DD-PBE0 on HSE06 geometries gives N on O's site next to N on O's site in α-Al2O3 (R-3c) (charge -1, spin 1/2, about C1 symmetry, nucleus: Al with 5 O at 1.87 to 1.98 Å and 1 N at 1.88 Å, 1.88 Å from the atom with the most spin) (remark: the isotropic part lacks core polarization) a ²⁷Al Fermi contact coupling A<sub>iso</sub> of -18.9 MHz and a ²⁷Al dipolar hyperfine coupling b (A<sub>∥</sub> = a<sub>iso</sub> + 2b) of 1.55 MHz.
r2SCAN predicts that an N dangling bond (backed by two Ga and one Al) near the interface of Si3N4 on the polar faces of Al0.25Ga0.75N (0.8 Å into the Al0.25Ga0.75N from interface 2, the N face, (000-1), of Al0.25Ga0.75N against Si3N4, total charge 0, reaction: N• + H2 → N-H + H) (remark: one path at one site in one model; the released atom ends up bonded, not free; not checked against measurements) has an initial-state energy, E<sub>IS</sub>, with the lone neutral dangling bond and H<sub>2</sub> in the gas phase as the energy zero of 0.12 eV, a final-state energy relative to the isolated neutral dangling bond and gas-phase H<sub>2</sub> of -0.43 eV and a reaction energy referenced to isolated reactants, with the products fully separated of -0.14 eV.
r2SCAN gives Al at the coincidence interface of Cu(111) with Ti(0001) (one solute atom per 0.66 nm², matched at 4:3 surface cells, rotated by 30°, Ti strained by -0.6% and -0.6%) (remark: this method missed its lab check; an idealized interface, with no sites tried inside the Ti; the conductor would break within itself first) a Rice-Wang change in work of separation per solute atom, solute on the Ti fracture surface (negative if embrittling) of 0.77 eV and a change in the Griffith work of interfacial separation due to the solute (solute on the Ti fracture surface) of 0.19 J m-2.
PBE0-D3(BJ)//ωB97X-D3(BJ) gives the gas-phase dissociative ionization e⁻ + InMe(OH)2 → In(OH)2 + CH3⁺ + 2 e⁻ (remark: not checked against measurements) a thermochemical reaction threshold ΔE(0 K) of 12.53 eV.